{"compound": "a-InGaZnO (In:Ga:Zn = 3:1:1)", "system": "O atom (neighbours Zn at 1.89 Å (which has 3 O), In at 2.20 Å (6 O), In at 2.23 Å (6 O), In at 2.25 Å (6 O)), melt-quench model no. 5, without defects, 1 eV smearing, energy calibration from the experimental ZnO peak position", "method": "r2SCAN with half a core hole", "remark": "such values missed their lab check; a learned potential made the glass", "onset of the O K-edge absorption (where the cross-section reaches 0.25 Mb) [eV]": 532.10, "centroid of the O K-edge absorption (over 528 to 548 eV) [eV]": 538.04, "peak energy of the O K-edge absorption (1st of 2 peaks) [eV]": 534.5, "peak energy of the O K-edge absorption (2nd of 2 peaks) [eV]": 539.2}
{"compound": "HfZrO4 (HZO)", "space_group": "Pc", "system": "C on the O site complexed with Sc on the Hf site, polar orthorhombic phase, Hf and Zr in alternate (001) planes, charge +2, at a 3-fold site of O, C1 symmetry, local vibrational mode: the 2nd highest of 2, mainly a stretch of O-C", "method": "RPBE at r2SCAN's lattice", "remark": "its lab check passed, but had no case like this", "harmonic wavenumber [cm-1]": 879}
{"compound": "amorphous HfO2 with 6.7 OH groups/nm²", "system": "C atom (in a molecule with no bond to the surface; bonded to 3 H and C; one of 2 alike) of intact adsorbed 3-hexyne, coverage 0.84 × 10¹⁴ cm⁻²", "method": "HSE06 ΔSCF on r2SCAN+rVV10 geometries", "remark": "its lab check passed, but had no case like this; one small patch, and a learned potential made the glass", "core-level C 1s binding energy (from the vacuum level of the adsorbate-free surface, calibrated to one measured line) [eV]": 289.50}
{"compound": "monoclinic P21/c Hf0.5Zr0.5O2 with 3.12% cation-site Ba doping and 1.56% of O sites vacant for charge compensation", "system": "in-plane cell vectors of the polar phase's (001) plane scaled by +2% biaxial strain, own orientation of lowest energy, one special quasi-random Zr16Hf15BaO63 cell", "method": "r2SCAN+rVV10", "remark": "not checked against measurements", "energy relative to the polar Pca21 film [meV per formula unit]": -47.8}
{"compound": "hexagonal lanthanum oxide", "system": "missing O atom complexed with H at an interstitial site, charge +1, at a 6-fold site of O, D3d symmetry, local vibrational mode: the 2nd highest of 2, 2-fold degenerate", "method": "DFT-r2SCAN", "remark": "the H fills the vacancy", "harmonic wavenumber [cm-1]": 720, "harmonic wavenumber (70-site cell, one k-point) [cm-1]": 723}
{"compound": "wurtzite AlN", "space_group": "P63mc", "system": "Zn on Al's site next to Zn on Al's site, charge 0, spin 1, about Cs symmetry, nucleus: N with 3 Al at 1.90 Å and 1 Zn at 2.30 Å, 3.16 Å from the atom with the most spin", "method": "DFT-HSE06", "remark": "sensitive to the k-mesh", "net p spin on the atom (in its PAW sphere) [electrons]": 0.432}
{"compound": "corundum (alumina)", "system": "Pb on the Al site, charge 0, spin 1/2, about C3 symmetry, nucleus: O with 3 Al at 1.84 to 1.96 Å and 1 Pb at 2.33 Å, 2.33 Å from the atom with the most spin, mean of 3 alike", "method": "DFT-HSE06", "principal ¹⁷O hyperfine value (smallest in size) [MHz]": -15.9, "principal ¹⁷O hyperfine value (middle in size) [MHz]": -16.0, "principal ¹⁷O hyperfine value (largest in size) [MHz]": -39.0, "core-polarization part of the isotropic ¹⁷O hyperfine coupling [MHz]": 5.95}
{"compound": "W substituting for Al at the metastable form of the coincidence interface of RuAl(110) with O-terminated α-quartz SiO2(0001)", "system": "one solute atom per 1.26 nm², matched at 10:6 surface cells, rotated by 0°, SiO2 strained by 1.1% and -1%", "method": "DFT-r2SCAN", "remark": "not checked against measurements; an idealized interface, with no sites tried inside the SiO2; the partner has distorted; the clean interface may be only metastable; may not be fully relaxed; the host has moments that may be an artifact; the interface was relaxed in a higher electronic state; the conductor would break within itself first; the fracture surfaces are metastable; the bare oxygen-rich face may have a lower form", "free-surface segregation energy from a substitutional site in bulk RuAl (negative if bound) (solute on the RuAl fracture surface) [eV]": 0.49}
{"compound": "interstitial F near the Si4O5N2/Si(001) interface", "system": "depth of 0.6 Å in amorphous Si4O5N2 from interface 2, 1 Si neighbor(s) in charge state +1, 1 Si neighbor(s) in charge state -1", "method": "DFT-HSE06", "remark": "one site in one model; includes a wider rearrangement of the stack; its rebonding leaves an atom further out short of a bond; the defect moves or rebonds away from this site; this method missed its lab check", "transition level above valence band of Si (0/-1) [eV]": 1.13, "transition level below conduction band of Si (0/-1) [eV]": 0.00, "transition level above valence band of amorphous Si4O5N2 (0/-1) [eV]": 3.36, "transition level below conduction band of amorphous Si4O5N2 (0/-1) [eV]": 2.64}
{"compound": "TaB2 (tantalum diboride)", "space_group": "P6/mmm", "system": "vacancy-assisted La migration, occupying the Ta lattice site, associated with a missing Ta atom", "method": "DFT-r2SCAN", "Bader charge of La (at the transition state) [e]": 1.20, "magnetic moment of La (at the transition state) [μB]": 0, "relaxation volume (at the transition state) [Å³]": 17.6, "shortest La-B distance (at the transition state) [Å]": 2.51, "shortest La-Ta distance (at the transition state) [Å]": 3.08}
{"compound": "gaseous PdH(hfac)", "system": "name: (hexafluoroacetylacetonato)hydridopalladium", "method": "binary-encounter-Bethe (BEB) theory on G0W0 levels//ωB97X-D3(BJ)", "remark": "not checked against measurements", "total electron-impact ionization cross section at 10 eV [Å²]": 0.0212, "total electron-impact ionization cross section at 12 eV [Å²]": 0.533, "total electron-impact ionization cross section at 15 eV [Å²]": 1.92, "total electron-impact ionization cross section at 20 eV [Å²]": 5.65, "total electron-impact ionization cross section at 30 eV [Å²]": 12.9, "total electron-impact ionization cross section at 50 eV [Å²]": 20.4}
{"compound": "gaseous COBr2", "system": "name: carbonyl bromide", "method": "binary-encounter-Bethe (BEB) theory on Hartree-Fock orbitals with an ωB97M-V threshold", "remark": "this method missed its lab check", "peak total electron-impact ionization cross section [Å²]": 9.88}
{"compound": "H atom transfer from adsorbed CH3CH2C to the Si-terminated Mo5Si3(110) surface, leaving CH3CHC*", "method": "rev-vdW-DF2", "remark": "not checked against measurements", "reaction energy (each species adsorbed separately) [eV]": -0.04}
{"compound": "4H-SiC", "space_group": "P63mc", "system": "Au on Si's site, 4H polytype, charge -1, spin 1, on the hexagonal site of Si, about Cs symmetry, nucleus: C with 3 Si at 1.82 to 1.85 Å and 1 Au at 2.13 Å, 2.13 Å from the atom with the most spin", "method": "r2SCAN on HSE06 geometries", "remark": "the ground state is unsure", "net spin on the atom (in its Voronoi cell) [electrons]": 0.307}
{"compound": "Cl/diamond(100), coverage 15.8 Cl nm⁻², adsorbed on the clean 2×1 reconstruction with symmetric dimers", "system": "1.01 nm² surface cell", "method": "r2SCAN+rVV10", "remark": "a rebuilt layer, which a real surface needn't reach; from a provisional projection; r2SCAN+rVV10's magnetism here may be an artefact", "mean ICOHP of the intact back bonds to C before the modification (surface C bonded to 1 Cl of the added atoms) [eV]": -11.30, "mean ICOHP of the intact back bonds to C after the modification (surface C bonded to 1 Cl of the added atoms) [eV]": -10.83}
{"compound": "short-circuited CoSi2(001)/Hf0.5Zr0.5O2(001)/CoSi2(001) capacitor with a ferroelectric Pca2_1 film and Si-terminated electrodes", "system": "8 cation planes thick, ordered alloy, fluorite-type CoSi2 strained to fit the film, abrupt single-domain model, polarization counted from cubic fluorite, with 1/2 O added for each outermost cation at its top interface, polarized away from the top interface", "method": "PBEsol with a finer k-mesh on r2SCAN+rVV10 geometries", "remark": "not checked against measurements; the electrode is strained by up to 5.1%; includes any change in the interface's reconstruction", "energy change from the stoichiometric interface (relative to O2 at 0 K, uncorrected) [eV per O added]": -3.73}
{"compound": "gas-phase ion-pair formation e⁻ + Pt(NH2)(acac) → Pt(acac)⁺ + NH2⁻ + e⁻", "system": "acac: acetylacetonato", "method": "ωB97M-V//ωB97X-D3(BJ)", "remark": "not checked against measurements", "thermochemical threshold energy at 0 K [eV]": 9.89}
{"compound": "amorphous SiO2 with 4.1 OH/nm²", "system": "band of the Si-O stretch of OH bonded to Si (mixed with the bend of OH bonded to Si; Si-O stretch of O bonded to Hf and Si; the higher in wavenumber of 2 such; 2 modes per cell) at the reacting site before the step O-H* + (O)2Hf(C5H5)(NMe2)* → (O)3Hf(C5H5)* + HNMe2 (earlier: HfCp(NMe2)3 binds at O-H and loses NMe2 as HNMe2, then the grafted group loses NMe2 as HNMe2 to another O-H), cell area 1.5 nm²", "method": "DFT-PBEsol", "remark": "not checked against measurements; one small patch, and a learned potential made the glass; rough, from few k-points", "infrared intensity (per cell, summed over both in-plane directions) [km/mol]": 87}
{"compound": "third intermediate (INT3) in the aqueous cleavage of the Si-O bond of Si(OSiH3)F2-OSiH3, a cluster model of SiO2, by the HF2⁻ anion", "system": "6 further explicit waters, etchant at 1 mol/L, associative path; at this point: adduct", "method": "ωB97M-V/SMD//B3LYP-D4", "Si-O Wiberg bond order (bond to the leaving group)": 0.39, "intrinsic atomic orbital charge on the central Si [e]": 1.96, "intrinsic atomic orbital charge on the leaving O [e]": -0.84}
{"compound": "rutile titanium dioxide", "space_group": "P42/mnm", "system": "Al on the Ti site complexed with H at an interstitial site, charge -1, spin 1/2, about C1 symmetry, nucleus: Ti with 6 O at 1.97 to 2.04 Å, with the most spin", "method": "DFT-HSE06", "remark": "hardly checked against measurements for such a metal; much of the isotropic part may be the PAW potential's error; the orbital term is left out, and may be large", "principal ⁴⁷Ti hyperfine value (smallest in size) [MHz]": 11.2, "principal ⁴⁷Ti hyperfine value (middle in size) [MHz]": 21.3, "principal ⁴⁷Ti hyperfine value (largest in size) [MHz]": 56.5, "core-polarization part of the isotropic ⁴⁷Ti hyperfine coupling [MHz]": 48.1}
{"compound": "aqueous-phase ring-opening Si–O cleavage by H3PO4 at the Si(OH)2-O linkage of Si(OH)2O(SiH2O) (a cluster model of strained SiO2)", "system": "associative attack at 1 molar etchant, with 3 more water molecules included explicitly", "method": "r2SCAN-D4/SMD//B3LYP-D4", "remark": "this method missed its lab check; no saddle was found, so a constrained structure stands in for it", "Gibbs energy of the second transition state relative to the separated reactants (Si-O breaks and 3 H transfers, 25 °C) [kJ/mol]": 0.9}
{"compound": "Ti2AlC", "space_group": "P63/mmc", "system": "migration of the P interstitial, top of the 3D migration barrier, P in a 3Ti+3Al environment, host C off-lattice", "method": "DFT-r2SCAN", "vibrational energy ħω of P in the fixed host (lower of two modes across the path) [meV]": 39, "vibrational energy ħω of P in the fixed host (higher of two modes across the path) [meV]": 63}
{"compound": "gas-phase dissociation Si(OMe)2(OEt) → Si(OMe)(OEt) + OCH3", "method": "CCSD(T)//ωB97X-D3(BJ)", "remark": "not checked against measurements", "bond dissociation energy at 0 K [eV]": 2.85}
{"compound": "InGaZnO4 (amorphous)", "system": "reaction Zn-O + H2 → Zn-H + H-O of one molecule with one Zn-O bond, at one 1.99 Å bond picked for a low product, with the attacked Zn bonded to 4 O, and the leaving O to 1 Ga, 1 Zn and 1 In at angles of 100° and 116° to the bond", "method": "r2SCAN+rVV10", "remark": "this method missed its lab check on reaction energies; a learned potential made the glass; other bonds change too; the search is unsure in glasses with a metal; reducing the cations instead may be far more favourable; includes a lasting rearrangement of the glass", "reaction energy (from the free gas and the empty glass, negative if favourable) [eV]": -0.34}